DFT results

1. lanthanum dititanate (Cmc21), (010) surface: r2SCAN+rVV10 surface energy 0.86 J/m2